DFT results

Within r2SCAN+rVV10, the 2D heterostructure SnSe2/BiOBr is found to have a binding energy per unit area of 11.5 meV Å⁻², a separation between the two sheets of 3.48 Å and an interfacial dipole step ΔV of 0.0536 eV. hexagonal GaN(10-10) on a HfO2(001) [Pbca] substrate, lattice match 2 was studied in r2SCAN+rVV10, where its work of separation (WoS) equals 1.71 J m-2, its shortest nearest-neighbour distance across the interface equals 1.90 Å and its interface dipole barrier equals -0.326 eV. V12CoAl3 (Pmmm) was studied in DFT-r2SCAN, where its density equals 5.87 g/cm3, its E_compound − E_competing phases equals 79 meV atom⁻¹, its cohesive energy of the solid equals 4.64 eV/atom and its DOS at E_F equals 1.15 per eV per atom. the 2D heterostructure SnSe/SnS was studied in r2SCAN+rVV10, where its binding energy per unit area equals 22.4 meV Å⁻², its separation between the two sheets equals 3.24 Å and its interfacial dipole step ΔV equals 0.0250 eV.